Calculated properties

| Formula | Symmetry | Functional | Result |
|---|---|---|---|
| CsNaPtH6 | P312 | r2SCAN meta-GGA | m_e* 1.40 mₑ |
| Zn₂Ir₄TiGe | P4/mmm | r2SCAN meta-GGA | DOS(E_F) (with SOC) 0.26 per eV per atom |